First-principles data

Crystal; Symmetry; System; Method; Remark; Result
La2Ir3RhSi4; C222; In atom occupying a Si lattice site (InSi) (next to 4 Ir and 1 Si), 1 out of 12; LDA; -; electronic density of states near the Fermi level (within about 0.4 eV) 0.459 states/eV per atom
Nb3Si2; P4/mbm; Ge atom occupying a Si lattice site (GeSi), 1 out of 12; r2SCAN+D3(BJ)-ATM; -; electronic density of states near the Fermi level (within about 0.4 eV) 0.537 states/eV per atom
D019 Ni3Sn; -; Bi atom occupying a Sn lattice site (BiSn), 1 out of 6; PBEsol; doubtful: the average over energy may be far from the value at the Fermi level itself, and can even change the other way; electronic density of states near the Fermi level (within about 0.4 eV) 0.826 states/eV per atom
L10 VRh; -; Hf atom occupying a vanadium lattice site (Hf_{V}), 1 out of 16; HSE06; -; electronic density of states near the Fermi level (within about 0.4 eV) 0.750 states/eV per atom
ScVAu4; P4/mmm; Ni atom occupying an Au lattice site (Ni_{Au}) (next to 5 Au, 4 Sc and 1 V), 1 out of 16; r2SCAN+rVV10; -; "electronic density of states near the Fermi level (within about 0.4 eV) 0.449 states/eV per atom; near-EF spin polarization 26.71 %; cell spin magnetic moment 7.329 μ_B; maximum local spin moment 2.193 μ_B"
1T-NbS2; -; Zn atom occupying a Nb lattice site (ZnNb), 11.1% Zn-doped; HSE06+D3(BJ); -; electronic density of states near the Fermi level (within about 0.4 eV) 0.328 states/eV per atom
BaZrIr; P4/nmm; neutral antisite Ir on the Zr sublattice (IrZr), calculated in a cell of 24 atoms; PBEsol; -; electronic density of states near the Fermi level (within about 0.4 eV) 0.871 states/eV per atom
Al4N2PAs; P3m1; -; r2SCAN+SOC; -; electronic density of states near the Fermi level (within about 0.4 eV) 0.032 states/eV per atom
rock-salt ScS; Fm-3m; -; r²SCAN; -; electronic density of states near the Fermi level (within about 0.4 eV) 0.547 states/eV per atom
Zn4Cd3InGa4; I4mm; -; r2SCAN+D3(BJ)-ATM; -; "electronic density of states near the Fermi level (within about 0.4 eV) 0.316 states/eV per atom; ΔH_mix relative to ZnInGa (P4/nmm) and ZnCdGa (P4/nmm) -0.259 meV/atom"
Ba2MgAu6Si; R-3m; Ag atom occupying an Au lattice site (AgAu), 1 out of 18; PBEsol; -; electronic density of states near the Fermi level (within about 0.4 eV) 0.419 states/eV per atom
Zr2GaN; P63/mmc; neutral Ga interstitial, 32-atom cell; r²SCAN; -; electronic density of states near the Fermi level (within about 0.4 eV) 0.360 states/eV per atom
NbRu2Al; Fm-3m; Ga substituting for Al, 1 in 8; HSE06; -; electronic density of states near the Fermi level (within about 0.4 eV) 0.025 states/eV per atom
L12 TaCo3; Pm-3m; Sb atom occupying a Co lattice site (SbCo), 1 out of 24; r²SCAN; -; electronic density of states near the Fermi level (within about 0.4 eV) 0.715 states/eV per atom
W2MoVSe8; Pmm2; neutral W vacancy (site 1 of 2), 24-atom cell; r²SCAN; doubtful: a missing or small moment may come from starting with too little spin, or none; electronic density of states near the Fermi level (within about 0.4 eV) 0.610 states/eV per atom
BaPdRhGe2; I-4m2; Au atom occupying a Pd lattice site (AuPd), 1 out of 5; r2SCAN+SOC; -; electronic density of states near the Fermi level (within about 0.4 eV) 0.604 states/eV per atom
CrB-type TaB; -; -; mBEEF; -; electronic density of states near the Fermi level (within about 0.4 eV) 0.198 states/eV per atom
Ti2W4CN5; P3m1; B atom occupying a C lattice site (BC), 1 out of 4; PBEsol; -; electronic density of states near the Fermi level (within about 0.4 eV) 0.448 states/eV per atom
Ca2Pt4AuSn3; P-4m2; neutral Ca-on-Sn antisite (5-fold site), 30-atom cell; HSE06; -; electronic density of states near the Fermi level (within about 0.4 eV) 0.333 states/eV per atom
Co2NiCuAl4; P4mm; -; optB88-vdW; -; "electronic density of states near the Fermi level (within about 0.4 eV) 0.406 states/eV per atom; maximum local spin moment 0.001 μ_B"
Hf2PdAu3; P4mm; Ti substituting for Hf (next to 9 Au and 1 Pd), 1 in 8; vdW-DF2; -; electronic density of states near the Fermi level (within about 0.4 eV) 0.418 states/eV per atom
V2W; Fd-3m; neutral antisite vanadium on the W sublattice, calculated in a cell of 24 atoms; LDA; -; electronic density of states near the Fermi level (within about 0.4 eV) 0.634 states/eV per atom
Hf8Au2SiGeC4; Imm2; -; EV93; -; electronic density of states near the Fermi level (within about 0.4 eV) 0.441 states/eV per atom
Mg3YCu8; P1; neutral antisite Mg on the Cu sublattice (MgCu) (site 1 of 4), calculated in a cell of 36 atoms; HSE06; -; electronic density of states near the Fermi level (within about 0.4 eV) 0.377 states/eV per atom
BaBiO3; P-1; -; HSE06; -; electronic density of states near the Fermi level (within about 0.4 eV) 0.004 states/eV per atom
Ag3SnSe3; R-3; Ga substituting for Sn, 1 in 4; HISS; doubtful: the cells may differ in a second way, such as a distortion that only some of them made, so their differences needn't come from the stated change; electronic density of states near the Fermi level (within about 0.4 eV) 0.147 states/eV per atom
Ru2CoNi2Al3; R3m; neutral antisite Co on the Ru sublattice (CoRu) (8-fold site), calculated in a cell of 32 atoms; PBEsol; -; "electronic density of states near the Fermi level (within about 0.4 eV) 0.785 states/eV per atom; near-EF spin polarization -42.28 %; cell spin magnetic moment 10.24 μ_B; maximum local spin moment 1.668 μ_B"
LaPtGa3; Fmm2; -; MS0; -; electronic density of states near the Fermi level (within about 0.4 eV) 0.445 states/eV per atom
Zr3Ni2Si4; C2/m; Nb atom occupying a Zr lattice site (NbZr) (13-fold site), 1 out of 9; PBEsol; -; electronic density of states near the Fermi level (within about 0.4 eV) 0.404 states/eV per atom
In5AlAs6; P-1; neutral antisite In on the Al sublattice (InAl), calculated in a cell of 48 atoms; r²SCAN; -; electronic density of states near the Fermi level (within about 0.4 eV) 0.469 states/eV per atom
Ta2Mo2CN; P-3m1; O atom occupying a C lattice site (OC), 1 out of 4; revTPSS; -; electronic density of states near the Fermi level (within about 0.4 eV) 0.617 states/eV per atom
RhNi; I41/amd; neutral Ni vacancy, 36-atom cell; HSE06; -; electronic density of states near the Fermi level (within about 0.4 eV) 0.888 states/eV per atom